r2SCAN meta-GGA gives α-MnAs [P63/mmc] a lattice mismatch strain on Si(111) (best symmetry-preserving match) of 2.7 %, a minimum matching area on Si(111) within 2% lattice mismatch of 154 Å², a misfit strain ε on Si(111) (optimal simple match with symmetry preserved) of 2.7 % and an ε_misfit on Si(111) (best simple lattice match) of 2.7 %.
r2SCAN+U gives NiCrO₃ [#155] a largest local moment of 2.06 Bohr magnetons, a saturation magnetic polarisation Js of 0.98 T, an abs((N_↑ − N_↓)/(N_↑ + N_↓)) at EF of 100 % and an energy advantage of parallel spin alignment over the best alternative arrangement of 8 meV per magnetic atom.